First-principles data

r²SCAN + spin-orbit coupling run on Cd1 Mg2 O3 in Cc, hole transport finished: Seebeck coefficient at 600 K (doping 1e+18 per cm³) = 811 μV/K, Seebeck coefficient at 600 K (doping 1e+19 per cm³) = 612 μV/K, Seebeck coefficient at 600 K (doping 1e+20 per cm³) = 414 μV/K, Seebeck coefficient at 600 K (doping 1e+21 per cm³) = 219 μV/K